First-principles data

Formula  Case  Method  Remark  Result
dissociative electron capture by gaseous MoF2Cl4 to give MoFCl4⁻ and atomic fluorine  -  r2SCAN-D4//ωB97X-D3(BJ)  not checked against measurements  thermochemical threshold at 0 K -0.36 eV
single gas-phase pair of neutral In and Sb atoms  lowest electronic state found, head-on collision, vs. center-of-mass energy  scalar-relativistic Hartree-Fock  not checked against measurements  classical turning point at 1 eV 2.319 Å; classical turning point at 3 eV 2.115 Å; classical turning point at 10 eV 1.827 Å; classical turning point at 30 eV 1.538 Å; classical turning point at 100 eV 1.244 Å; classical turning point at 300 eV 0.997 Å
a free-standing (011) film of 6 cation layers cut from polar orthorhombic (Pca21) ZrO2  polar axis c, with 1 × (OH⁻ added on the positive face and H⁺ added on the negative face) per 38 Å² cell  HSE06 on r2SCAN+rVV10 geometries  not checked against measurements; sensitive to the arrangement of H; the k-mesh can miss a band edge  electron affinity (EA) based on the bulk conduction band edge, on the face with positive polarisation charge 2.53 eV; bulk-referenced electron affinity (negative polarization face) 1.36 eV
N_Ni defect 0.1 Å beneath the Ni/Si-terminated (010) surface of NiSi  unit cell with b < a < c, N leaves the site during geometry optimization  BEEF-vdW on rescaled rev-vdW-DF2 geometries  the same calculation in rev-vdW-DF2 missed its lab check on pure metals  formation energy of substitutional N on the Ni site relative to NH3(g) − 3/2 H2(g) and ferromagnetic Ni(s) 1.06 eV; solute segregation energy (zero at the corresponding site 5.0 Å deep, negative where this site is more stable) -1.94 eV